Computed values

gas-phase dissociation Ti(C5Me5)(OMe)2 → Ti(OMe)2 + C5Me5 by PBE0-D3(BJ)//ωB97X-D3(BJ) (remark: not checked against measurements) => 0 K bond dissociation energy 3.81 eV